Calculated properties

* wurtzite GaN (P6_3mc, hexagonal), substitutional beryllium on the gallium site next to substitutional iron on the gallium site, charge 0, spin 3, about C1 symmetry, nucleus: Ga with 4 N at 1.93 to 1.95 Å, 3.16 Å from the atom with the most spin: DD-PBE0 on HSE06 geometries (remark: a state with opposed spins is lower; not HSE06's ground state) CQ(⁶⁹Ga) 13.0 MHz, integrated spin magnetization in the atom's Voronoi volume 0.005 electrons
* monoclinic Ga2O3, substitutional beryllium on the gallium site next to substitutional germanium on the gallium site, charge +1, spin 1/2, on the Ga site with 4 O at a mean 1.84 Å and the Ga site with 4 O at a mean 1.84 Å, about C1 symmetry, nucleus: Ga with 4 O at 1.84 to 1.87 Å, 3.35 Å from the atom with the most spin: r²SCAN on HSE06 geometries CQ(⁶⁹Ga) 21.4 MHz, integrated spin magnetization in the atom's Voronoi volume 0.000 electrons
* rutile SnO2, substitutional gallium on the tin site next to substitutional tantalum on the tin site, charge +1, spin 1/2, about Cs symmetry, nucleus: Ga with 5 O at 1.94 to 2.16 Å, part of the defect, 2.16 Å from the atom with the most spin: HSE06 hybrid DFT CQ(⁶⁹Ga) 24.2 MHz, EFG asymmetry (Vxx − Vyy)/Vzz 0.59, integrated spin magnetization in the atom's Voronoi volume -0.007 electrons, s contribution to the site's PAW-sphere spin magnetisation -0.002 electrons, p-orbital spin population in the atom's PAW sphere -0.005 electrons, d-projected spin magnetization within the atom's PAW sphere -0.002 electrons